DFT results

Task: estimate the rev-vdW-DF2 result for Si2H6 adsorbed on I-precovered Mo(110) with 5.3 I atoms per nm² (periodic surface cell of 1.12 square nanometres) (remark: an adsorbed state may be short-lived; only a state on top of the layer, and a chemisorbed one may have been missed; it may split as it lands).
Answer: longest silicon-hydrogen bond length in the adsorbate 1.50 Å and internal Si-Si bond length of the adsorbate 2.35 Å